DFT results

| Compound | System | Functional | Remark | Shift in carbon 1s binding energy from that of carbon bonded to 3 H and one C and lying 1.50 Å from its heavy neighbour in gaseous acetylacetone (Hacac) [eV] |
|---|---|---|---|---|
| α-cristobalite SiO2(101) with 2.4 OSiMe3 and 2.4 OH per nm² | C atom (in C5H8O2; bonded to 3 H and C; one of 2 alike) of reacted acetylacetone (enol) (turned into C6H11O2 (with CH3 from the slab, on Si)), coverage 0.61 per nm² | PBEsol ΔSCF on r2SCAN+rVV10 geometries | not checked against measurements; one of several forms of this termination; other products may be lower | -1.56 |